Pt3Cu3Si2 (Pmmm)
functional: PET-OMat-S (machine-learned potential)
frequency of the lowest Γ-point optical mode (negative values denote imaginary frequencies): -44.90 cm-1